DFT results

La3Mg4Pd4 in Immm | r2SCAN meta-GGA | states at the Fermi level 0.57 per eV per atom
Pr2AuP2O in C2/m | r2SCAN meta-GGA | states at the Fermi level 0.067 per eV per atom
Pt2AgZn6 in C2/m | r2SCAN meta-GGA | states at the Fermi level 0.29 per eV per atom
Sr2Pt6Ge3 in P-62m | r2SCAN meta-GGA | states at the Fermi level 0.40 per eV per atom
Ba2ZnIn7 in P-4m2 | r2SCAN meta-GGA | states at the Fermi level 0.31 per eV per atom
In5Ga2Sn in P-1 | r2SCAN meta-GGA | states at the Fermi level 0.41 per eV per atom
Zr2TiRh2In3 in Amm2 | r2SCAN meta-GGA | states at the Fermi level 0.40 per eV per atom
Y3MgCu3 in Cmcm | r2SCAN meta-GGA | states at the Fermi level 0.79 per eV per atom
RuAg2Zn5 in I4/mmm | r2SCAN meta-GGA | states at the Fermi level 0.33 per eV per atom
La5Pd5Zn2 in C2/m | r2SCAN meta-GGA | states at the Fermi level 0.57 per eV per atom
Co20Al3B6 in Fm-3m | r2SCAN meta-GGA | states at the Fermi level 0.86 per eV per atom
RbMnThS3 in Cmcm | r2SCAN+rVV10 | states at the Fermi level 0.20 per eV per atom
Ca2MnIr4P3 in P-4m2 | r2SCAN meta-GGA | states at the Fermi level 0.35 per eV per atom
Ca3Ir2Ge4 in C2/m | r2SCAN meta-GGA | states at the Fermi level 0.44 per eV per atom
Mn2FeO5 in Cmcm | r2SCAN+U | states at the Fermi level 0.13 per eV per atom
Nb2Cr3Ga in R-3m | r2SCAN meta-GGA | states at the Fermi level 0.58 per eV per atom